a shorted capacitor of polar (Pca21) HfO2 (001) between RuAl(110) electrodes, 8 cation planes thick, CsCl-type RuAl strained to fit the film, abrupt single-domain model, polarization counted from cubic fluorite, polarized from bottom to top, with one O moved from the film's outermost layer into the electrode at the top interface, one per 79 Å², neutral cell by r²SCAN+rVV10 (remark: not checked against measurements) -> distance from the emptied site to the nearest Ru (after relaxation) 2.38 Å, distance from the emptied site to the nearest O (after relaxation) 1.90 Å, distance from the emptied site to the nearest Hf (after relaxation) 1.62 Å, distance from the moved O to the nearest Ru (after relaxation) 2.06 Å, distance from the moved O to the nearest Al (after relaxation) 1.85 Å